DFT results

harmonic transition-state theory on rev-vdW-DF2 run on decomposition of surface-bound Mo(CH3C(CH2)(CH3)N)((CH3)3CN) to adsorbed Mo((CH3)3CN) and CH3C(CH2)(CH3)N fragments on the molybdenum (111) surface (remark: this method missed its lab check on barriers) finished: log10(k_f/s⁻¹) at 200 °C = 0.4, log10(k_f/s⁻¹) at 300 °C = 2.6, log10(k_f/s⁻¹) at 400 °C = 4.2, log10 of the backward rate constant in site⁻¹ s⁻¹ at 300 °C and unit coverages = 7.4
harmonic transition-state theory on RPBE//rev-vdW-DF2 run on the reaction Ru(Me-amd)2* → Ru(CH3NC(CH2)NCH3)(Me-amd)* + H* on Ru(10-11), Me-amd: N,N'-dimethylacetamidinate finished: log10(k_f/s⁻¹) at 200 °C = 10.4, log10(k_f/s⁻¹) at 300 °C = 10.8, log10(k_f/s⁻¹) at 400 °C = 11.1, log10 of the backward rate constant in site⁻¹ s⁻¹ at 300 °C and unit coverages = 6.9